DFT results

Compound  Space group  System  Method  Remark  Result
Sn7Ge4Pb  P3m1  -  PET-OMat-S (machine-learned potential)  -  volume 32.8 Å³/atom
C18H16Cl2N4O2Te2  P-1  -  rVV10  -  volume 11.7 Å³/atom
Hf3Ti3CoSeS  P-6  +1.6% biaxial strain parallel to (0001), zero out-of-plane strain  r2SCAN  -  density of states within about 0.2 eV of the Fermi level 0.565 states/eV per atom; energy relative to the unstrained cell 8.598 meV/atom; mean in-plane stress, positive in tension 4.949 GPa
AuIn3P2Te2  P-4m2  -  PBE0  doubtful: the run may have ended in a false, metastable or unconverged electronic or spin state  computed band gap 0.00 eV